DFT results

## Zn_Ge or Zn_Si at the interface between Si and the Si0.75Ge0.25(001) substrate, sheet concentration of 0.83×10¹⁴ atoms/cm²
r²SCAN results
remark: the alloy is an ordered stand-in
bulk-to-interface segregation energy ΔE_seg (Si0.75Ge0.25 bulk reference): 0.01 eV
E_seg (from bulk Si): -0.22 eV

## Si(111)/NiSi2(111) heterointerface of type B with Ga atoms occupying Si sites, sheet concentration of 1.95×10¹⁴ atoms/cm²
HSE results
remark: an idealized interface; the same calculation in r2SCAN failed its lab check
E_seg (from bulk Si): -0.92 eV
bulk-to-interface segregation energy ΔE_seg (NiSi2 bulk reference): 0.52 eV
E(impurity in NiSi2) − E(impurity in Si): -1.44 eV
electron Schottky barrier height shift, doped minus undoped: 0.12 eV

## Sn in place of Ge or Si at the interface of NiSi0.5Ge0.5(010) on Si0.5Ge0.5(001), 1.62×10¹⁴ per cm²
r²SCAN results
remark: an idealized interface; this method failed its lab check
bulk-to-interface segregation energy ΔE_seg (Si0.5Ge0.5 bulk reference): -0.37 eV
bulk-to-interface segregation energy ΔE_seg (NiSi0.5Ge0.5 bulk reference): -0.35 eV
E(dopant in NiSi0.5Ge0.5) − E(dopant in Si0.5Ge0.5): -0.01 eV
electron Schottky barrier height shift, doped minus undoped: -0.03 eV

## CoSi2(111) contact to Si(111) in the type-A epitaxial orientation, with arsenic substituted for silicon at the interface, sheet concentration of 1.95×10¹⁴ atoms/cm²
r²SCAN results
remark: the contact is strongly strained; an idealized interface; this method failed its lab check
E_seg (from bulk Si): -0.30 eV
bulk-to-interface segregation energy ΔE_seg (CoSi2 bulk reference): -0.51 eV
E(impurity in CoSi2) − E(impurity in Si): 0.20 eV

## Ga in place of Ge at the interface of PtGe2(100) on Ge(001), 0.78×10¹⁴ per cm²
r²SCAN results
remark: the contact is strongly strained; an idealized interface; this method failed its lab check
E_seg (from bulk Ge): -0.49 eV
bulk-to-interface segregation energy ΔE_seg (PtGe2 bulk reference): -0.16 eV

## Cu_i at the Si/Si0.75Ge0.25(001) heterointerface, sheet concentration of 0.83×10¹⁴ atoms/cm²
r²SCAN results
remark: the alloy is an ordered stand-in
bulk-to-interface segregation energy ΔE_seg (Si0.75Ge0.25 bulk reference): -0.08 eV
E_seg (from bulk Si): -0.01 eV

## substitutional Sn impurity (Al or In site) at the In0.5Al0.5As/InP(001) interface, sheet concentration of 0.72×10¹⁴ atoms/cm²
r²SCAN results
bulk-to-interface segregation energy ΔE_seg (InP bulk reference): -0.07 eV
bulk-to-interface segregation energy ΔE_seg (In0.5Al0.5As bulk reference): -0.02 eV

## interfacial gallium impurity on silicon lattice sites, ScSi(010) on Si(001), sheet concentration of 0.42×10¹⁴ atoms/cm²
r²SCAN results
remark: the reference site may not be converged; an idealized interface; this method failed its lab check
E_seg (from bulk Si): -0.70 eV
bulk-to-interface segregation energy ΔE_seg (ScSi bulk reference): -0.75 eV

## F interstitial at the PtSi(110)/Si0.5Ge0.5(111) interface, sheet concentration of 1.25×10¹⁴ atoms/cm²
r²SCAN results
remark: another sort of site lies lower; a lone dopant may differ; an idealized interface; this method failed its lab check
bulk-to-interface segregation energy ΔE_seg (Si0.5Ge0.5 bulk reference): -1.38 eV
bulk-to-interface segregation energy ΔE_seg (PtSi bulk reference): -2.45 eV
E(dopant in PtSi) − E(dopant in Si0.5Ge0.5): 1.07 eV

## Pt_Ni substitutional defect at the interface between NiSi(001) and Si(001), sheet concentration of 0.56×10¹⁴ atoms/cm²
r²SCAN results
remark: the contact is strongly strained; an idealized interface; this method failed its lab check
bulk-to-interface segregation energy ΔE_seg (NiSi bulk reference): -0.27 eV

## F as an interstitial at the interface of Al0.25Ga0.75As on GaAs(001), 1.56×10¹⁴ per cm²
r²SCAN results
bulk-to-interface segregation energy ΔE_seg (GaAs bulk reference): -0.61 eV
bulk-to-interface segregation energy ΔE_seg (Al0.25Ga0.75As bulk reference): -0.03 eV
E(dopant in Al0.25Ga0.75As) − E(dopant in GaAs): -0.57 eV

## Mg in place of Ga at the interface of Pt(311) on GaN(10-10), 2.02×10¹⁴ per cm²
HSE results
remark: the reference site may not be converged; an idealized interface; the same calculation in r2SCAN failed its lab check on Si and Ge
bulk-to-interface segregation energy ΔE_seg (GaN bulk reference): -1.76 eV

## Ge in place of Si at the interface of Ti5Si3(0001) on Si(111), 1.95×10¹⁴ per cm²
r²SCAN results
remark: another sort of site lies lower; the contact is strongly strained; an idealized interface; this method failed its lab check
E_seg (from bulk Si): -0.10 eV
bulk-to-interface segregation energy ΔE_seg (Ti5Si3 bulk reference): -0.13 eV
E(impurity in Ti5Si3) − E(impurity in Si): 0.03 eV

## SiO2/Si(001) abrupt interface with P substituted for Si, sheet concentration of 1.69×10¹⁴ atoms/cm²
r²SCAN results
remark: an idealized interface; this method failed its lab check
E_seg (from bulk Si): -0.22 eV

## interfacial arsenic impurity on silicon lattice sites, TaSi2(10-10) on Si(001), sheet concentration of 1.12×10¹⁴ atoms/cm²
HSE results
remark: the contact is strongly strained; the reference site may not be converged; an idealized interface; the same calculation in r2SCAN failed its lab check
E_seg (from bulk Si): -0.91 eV
bulk-to-interface segregation energy ΔE_seg (TaSi2 bulk reference): -0.99 eV
E(impurity in TaSi2) − E(impurity in Si): 0.07 eV

## ZrB2(0001)/GaN(0001) interface with Si substituted for Ga, sheet concentration of 0.71×10¹⁴ atoms/cm²
r²SCAN results
remark: the reference site may not be converged; an idealized interface; this method failed its lab check on Si and Ge
bulk-to-interface segregation energy ΔE_seg (GaN bulk reference): -0.99 eV

## Ga in place of Si at the interface of TiSi(010) on Si(110), 1.59×10¹⁴ per cm²
r²SCAN results
remark: the contact is strongly strained; the reference site may not be converged; an idealized interface; this method failed its lab check
E_seg (from bulk Si): -1.21 eV
bulk-to-interface segregation energy ΔE_seg (TiSi bulk reference): -1.09 eV
E(impurity in TiSi) − E(impurity in Si): -0.12 eV

## H interstitial at the CoSi2(001)/Si(001) interface with half an atomic plane of Co, sheet concentration of 0.84×10¹⁴ atoms/cm²
r²SCAN results
remark: the contact is strongly strained; an idealized interface; this method failed its lab check
E_seg (from bulk Si): -1.87 eV
bulk-to-interface segregation energy ΔE_seg (CoSi2 bulk reference): -0.98 eV

## Si0.5Ge0.5 on (111) Si with Se substitution for either Ge or Si at the interface, sheet concentration of 1.95×10¹⁴ atoms/cm²
HSE results
remark: the alloy is an ordered stand-in
E_seg (from bulk Si): 0.00 eV
bulk-to-interface segregation energy ΔE_seg (Si0.5Ge0.5 bulk reference): 0.00 eV
E(impurity in Si0.5Ge0.5) − E(impurity in Si): 0.01 eV

## S-for-N substitution at the HfN(111)/GaN(0001) interface, sheet concentration of 2.85×10¹⁴ atoms/cm²
r²SCAN results
remark: the reference site may not be converged; a lone dopant may differ; an idealized interface; this method failed its lab check on Si and Ge
bulk-to-interface segregation energy ΔE_seg (GaN bulk reference): -0.90 eV
bulk-to-interface segregation energy ΔE_seg (HfN bulk reference): -1.10 eV
E(dopant in HfN) − E(dopant in GaN): 0.19 eV

## Si0.5Ge0.5 on (001) Si with Ga substitution for either Ge or Si at the interface, sheet concentration of 1.69×10¹⁴ atoms/cm²
HSE results
remark: the alloy is an ordered stand-in
E_seg (from bulk Si): -0.31 eV
bulk-to-interface segregation energy ΔE_seg (Si0.5Ge0.5 bulk reference): 0.06 eV
E(impurity in Si0.5Ge0.5) − E(impurity in Si): -0.38 eV

## B segregated on the Si site at the C49-TiSi2(010)/Si(001) contact interface, sheet concentration of 0.84×10¹⁴ atoms/cm²
r²SCAN results
remark: another sort of site lies lower; the contact is strongly strained; the reference site may not be converged; an idealized interface; this method failed its lab check
E_seg (from bulk Si): -0.47 eV
dopant energy at the interface minus that in bulk C49-TiSi2: 0.44 eV

## SiO2/4H-SiC(0001) interface with B on the Si site, sheet concentration of 1.74×10¹⁴ atoms/cm²
r²SCAN results
remark: an idealized interface; this method failed its lab check
segregation energy from bulk 4H-SiC: -0.24 eV
dopant-induced potential step at the SiO2/SiC interface (positive when SiO2 bands rise relative to SiC): -0.14 eV

## interfacial sulfur impurity on germanium lattice sites, TiGe2(010) on Ge(001), sheet concentration of 1.24×10¹⁴ atoms/cm²
HSE results
remark: the contact is strongly strained; the reference site may not be converged; an idealized interface; the same calculation in r2SCAN failed its lab check
E_seg (from bulk Ge): -3.28 eV
bulk-to-interface segregation energy ΔE_seg (TiGe2 bulk reference): -1.29 eV
E(impurity in TiGe2) − E(impurity in Ge): -1.99 eV

## Sb in place of N at the interface of In0.25Ga0.75N on GaN(0001), 0.71×10¹⁴ per cm²
r²SCAN results
bulk-to-interface segregation energy ΔE_seg (GaN bulk reference): -0.84 eV
bulk-to-interface segregation energy ΔE_seg (In0.25Ga0.75N bulk reference): 0.00 eV

## sevenfold CoSi2(001)/Si(001) interface with Ga substituted for Si, sheet concentration of 1.69×10¹⁴ atoms/cm²
HSE results
remark: another sort of site lies lower; a nearly equal site gives another shift; the contact is strongly strained; an idealized interface; the same calculation in r2SCAN failed its lab check
E_seg (from bulk Si): -0.71 eV
bulk-to-interface segregation energy ΔE_seg (CoSi2 bulk reference): -0.36 eV
E(impurity in CoSi2) − E(impurity in Si): -0.35 eV

## Al0.5Ga0.5As/GaAs(001) heterostructure with an interfacial As atom replaced by P, sheet concentration of 1.56×10¹⁴ atoms/cm²
r²SCAN results
bulk-to-interface segregation energy ΔE_seg (GaAs bulk reference): -0.06 eV
bulk-to-interface segregation energy ΔE_seg (Al0.5Ga0.5As bulk reference): 0.00 eV
E(dopant in Al0.5Ga0.5As) − E(dopant in GaAs): -0.06 eV
change in the band offsets of Al0.5Ga0.5As relative to GaAs: 0.00 eV

## O as an interstitial at the interface of Ge on Si(110), 1.59×10¹⁴ per cm²
r²SCAN results
E_seg (from bulk Si): -0.03 eV
E_seg (from bulk Ge): -1.59 eV
solute energy difference (germanium interior minus silicon interior): 1.56 eV
band alignment shift δ(E_Ge − E_Si): 0.00 eV

## scandium incorporated on aluminum, gallium or indium sites at the interface between In0.5Al0.5P and the In0.5Ga0.5P(001) substrate, sheet concentration of 1.55×10¹⁴ atoms/cm²
r²SCAN results
bulk-to-interface segregation energy ΔE_seg (In0.5Ga0.5P bulk reference): -0.01 eV
bulk-to-interface segregation energy ΔE_seg (In0.5Al0.5P bulk reference): -0.03 eV
E(dopant in In0.5Al0.5P) − E(dopant in In0.5Ga0.5P): 0.02 eV
change in the band offsets of In0.5Al0.5P relative to In0.5Ga0.5P: 0.02 eV

## substitutional S impurity (As or P site) at the In0.5Ga0.5P/GaAs(001) interface, sheet concentration of 1.56×10¹⁴ atoms/cm²
r²SCAN results
bulk-to-interface segregation energy ΔE_seg (GaAs bulk reference): -0.22 eV
bulk-to-interface segregation energy ΔE_seg (In0.5Ga0.5P bulk reference): 0.02 eV
E(dopant in In0.5Ga0.5P) − E(dopant in GaAs): -0.24 eV

## interfacial germanium impurity on silicon lattice sites, WSi2(110) on Si(111), sheet concentration of 1.95×10¹⁴ atoms/cm²
r²SCAN results
remark: the contact is strongly strained; an idealized interface; this method failed its lab check
E_seg (from bulk Si): -0.04 eV
bulk-to-interface segregation energy ΔE_seg (WSi2 bulk reference): -0.93 eV
E(impurity in WSi2) − E(impurity in Si): 0.88 eV

## SiO2/Si(111) abrupt interface with Hf substituted for Si, sheet concentration of 1.95×10¹⁴ atoms/cm²
r²SCAN results
remark: a nearly equal site gives another shift; a lone dopant may differ; an idealized interface; this method failed its lab check
E_seg (from bulk Si): -3.98 eV
dopant-induced potential step at the SiO2/Si interface (positive when SiO2 bands rise relative to Si): -0.26 eV